First-principles data

Ta3NbMo3Pt (Pmmm); r²SCAN+D3(BJ)-ATM; volume: 17 Å³ per atom
Zr2TiSe4Te2 (C2/m); r²SCAN+D3(BJ); volume: 26 Å³ per atom
Ta3C2S (P63/mmc); MS1; volume: 12 Å³ per atom
rhombohedral S7TeZr4 (R3m); vdW-DF3-opt1; volume: 24 Å³ per atom
monoclinic CsI2 (C2/m); GGA-PBEsol; volume: 52 Å³ per atom
B2PAs (P-4m2), at 8 GPa; AM05; volume: 12 Å³ per atom
Ga4N3As (P3m1); BEEF-vdW; volume: 14 Å³ per atom
tetragonal IrRuSi2Zr (I-4m2); SevenNet-0 (machine-learned potential); volume: 16 Å³ per atom